First-principles data

## Hf₄Ti₂SiGeO₁₆ (P-4m2)
DFT-PBEsol results
conduction-band effective mass: 1.73 m_e

## half-Heusler TaFeSb, -0.5% biaxial strain in the (001) plane
DFT-PBEsol results
remark: doubtful
conduction-band effective mass: 0.33 m_e

## barium hafnium tin oxide (Ba₄HfSnO₈) (C2/m)
DFT (LDA) results
conduction-band effective mass: 0.49 m_e

## WMoSSe₃ (Pmn2₁), -0.5% biaxial strain in the (010) plane
GFN1-xTB (tight binding) results
conduction-band effective mass: 0.85 m_e

## thallium lead iodide (TlPbI₃) (Pm-3m), at 4 GPa
PW91 results
conduction-band effective mass: 0.09 m_e

## CaBrCl (P2/m), +2.4% biaxial strain in the (001) plane
PBE+D3(BJ) results
conduction-band effective mass: 0.80 m_e

## SnSiC2 (P3m1)
DFT-PBE results
conduction-band effective mass: 0.41 m_e

## HfSiC₂ (R3m)
SCAN results
remark: doubtful
conduction-band effective mass: 0.60 m_e